* hexagonal MoGa$_{2}$ in P6$_{2}$22, biaxial ε$_{∥}$ = +0.75%, (0001) plane: r2SCAN mean atomic volume 18 Å^3/atom
* TiVGe2 in Pmm2: r2SCAN near-Fermi-level density of states (DOS, window half-width ≈ 0.2 eV) 0.599 states/eV per atom, average electron speed at the Fermi level 4.352 10⁵ m/s
* rhombohedral ordered CdS$_{0.5}$Te$_{0.5}$ in R3m, ordered, space group R3m, 38% unlike pairs: PBEsol E$_{rel}$ (reference: R3m ordering, 25% unlike pairs) 0.814 meV atom⁻¹
* tetragonal Fe$_{2}$PtAlC in P4/mmm, same cell size and shape as Fe$_{2}$NiAlC: PBEsol avg. NN distance r$_{NN}$ 2.009 Å, average Pt-site bond length (2 nearest neighbors) 1.868 Å
* rhombohedral SrGeBr$_{6}$ in R$\bar{3}$m: r²SCANh calculated energy band gap 1.6 eV
* trigonal CsKTeSe in P3m1: HSE06 mean atomic volume 45 Å^3/atom
* monoclinic La$_{2}$ScInO$_{6}$ in C2/m: r2SCAN mean atomic volume 14 Å^3/atom
* LiAg2TaSe4 in P-42m: r2SCAN G$_{Hill}$ 7.98 GPa, E$_{VRH}$ 20.58 GPa, stiffness matrix element C11 44.65 GPa, stiffness matrix element C12 8.57 GPa, stiffness matrix element C13 4.21 GPa